When MoO2Cl2 adsorbed on a full inhibitor layer of 1,3-dimethylimidazol-2-ylidene (bound by IMe + H* → C5H9N2*; 0.7 per nm²) on amorphous SiO2 with 4.1 OH per 100 Å² of surface (1.45 nm² cell, gas at 10 Pa) is calculated with transition-state theory on r²SCAN+rVV10 (remark: not checked against measurements; one patch of a glass that a learned potential made; the slab has a lower form; with estimated vibrations), the log10(equilibrium coverage) of the molecularly adsorbed species at 400 °C, as a fraction of sites and with reactions neglected is -2.3.